Simulation summary

Calculations on Cu2HgSiS3Se (Cm) with r2SCAN+D3(BJ) yield a mean electron effective mass of 0.16 m_e.

Calculations on AuAgCaSiS₄ (C2) with DFT (PBEsol) yield a mean electron effective mass of 0.30 m_e.

Calculations on CdSr₂TeO₆ (C2/m) with mBEEF yield a mean electron effective mass of 0.39 m_e.

With mBEEF, we obtain for Al₄InN₄As (I4̄) a mean electron effective mass of 0.24 m_e.

With rVV10, we obtain for a sheet of Sn₅S₈Se₂ (C2/m) (2-layer) (remark: doubtful) a mean electron effective mass of 0.41 m_e.

Calculations on Ca4TeSF4 (Cmmm) with mBEEF (remark: doubtful) yield a mean electron effective mass of 1.49 m_e.

Calculations on MgZn₂Se₃ (magnesium zinc selenide) (I4̄m2) with DFT (PBEsol) yield a mean electron effective mass of 0.12 m_e.

With GAM, we obtain for Bi6Se4S2Te3 (Cm) a mean electron effective mass of 0.16 m_e.

With hybrid DFT (HSE06), we obtain for Ga₂ZnSe₃Te (C2) a mean electron effective mass of 0.18 m_e.

Calculations on BaPdTe (barium palladium telluride) (I4₁md) with DFT (PBEsol) yield a mean electron effective mass of 0.12 m_e.

Calculations on In₂TaNbO₈ (indium tantalum niobium oxide) (C2) with DFT (r2SCAN) yield a mean electron effective mass of 2.25 m_e.

Calculations on Ba₄CaF₁₀ (barium calcium fluoride) (I4/m) with DFT (LDA) yield a mean electron effective mass of 0.49 m_e.

Calculations on LuOH (R3̄m) with DFT (r2SCAN) yield a mean electron effective mass of 0.72 m_e.

Calculations on Cd₂Ag₄SiGeS₈ (Pm) with DFT (PBEsol) yield a mean electron effective mass of 0.15 m_e.

With DFT (r2SCAN), we obtain for BaSr₂Sc₂O₆ (barium strontium scandium oxide) (I4/mmm) a mean electron effective mass of 1.06 m_e.

With MS-B86bl, we obtain for Sb₂SnSe₅ (P1) a mean electron effective mass of 0.98 m_e.